DFT results

tetragonal Ag1 Al1 Co1 in I4mm, #107 by DFT (LDA) -> density of states within about 0.2 eV of the Fermi level 0.482 states/eV per atom, mean Fermi velocity 4.275 10⁵ m/s
(010)-oriented monoclinic Nb1 O5 V1 surface in Cm, #8, 7.4 Å slab by DFT (r2SCAN) -> mean distance to the nearest neighbour 1.734 Å, distance between the film's outermost nuclei 6.343 Å, shortest distance between two atoms 1.609 Å
(010)-oriented monoclinic ordered In0.4Ga0.6As0.8Sb0.2 surface in Cm, #8, 4.2 Å slab by DFT-PBEsol -> ionization potential 5.12 eV
WMo3SeTe7 in Pm, sheet, 1 layer by vdW-DF-cx -> density of states within about 0.2 eV of the Fermi level 0.277 states/eV per atom
(110)-oriented cubic Ag2 Co1 Sn1 surface in F-43m, #216, 9.0 Å slab by DFT-PBEsol -> magnetic moment 0.25 μB/atom
L12 LaPb3 by WC (remark: doubtful: the average over energy may be far from the value at the Fermi level itself, and can even change the other way) -> density of states within about 0.4 eV of the Fermi level 0.638 states/eV per atom
Ga2AlN3 in P3m1, neutral Al vacancy, 24-atom cell by DFT (LDA) (remark: doubtful: the moment doesn't fit the electron count, so bands are partly filled on this k-mesh) -> net spin moment of the cell 1.876 μB, largest spin moment on one atom 0.240 μB
1T-CoTe2, two-dimensional crystal, 1-layer-thick film by vdW-DF-C09 -> work function 4.84 eV
tetragonal H1 Li1 O1 in P4/nmm, #129, two-dimensional crystal, 1-layer-thick film by HSE06@PBE -> calculated band gap 5.60 eV
orthorhombic Be1 S2 Te1 Zn2 in Imm2, #44, neutral Te-on-S antisite (next to 4 Zn), supercell size: 30 atoms by HSE06@PBE -> calculated widest gap near the Fermi level 2.247 eV, calculated gap between filled and empty levels 2.247 eV
ZrSi2 in Cmcm, (001) surface, 7.3 Å film by PBE+rVV10L -> density of states within about 0.2 eV of the Fermi level 0.382 states/eV per atom
monoclinic ordered AlAs0.25Sb0.75 in Cm, #8 by DFT (LDA) -> electron effective mass 0.11 m_e
monoclinic Al2 Cu2 Pt1 in C2/m, #12 by DFT-PBE -> elastic Debye temperature 299.4 K
CaSb2, (010) film, about 9 Å thick, with Cd for the outermost Ca by DFT-PBEsol (remark: doubtful) -> density of states within about 0.2 eV of the Fermi level 0.460 states/eV per atom
monoclinic Ag1 Cu7 N3 Pb1 in Cm, #8, near configuration by DFT-PBE (remark: doubtful: it includes the strain energy of another functional's geometry) -> interaction energy of the pair (negative for attraction) -1.296 eV
LaNi4Al in P-6m2, In substituting for Al, 1 in 6 by DFT (r2SCAN) -> density of states within about 0.4 eV of the Fermi level 0.644 states/eV per atom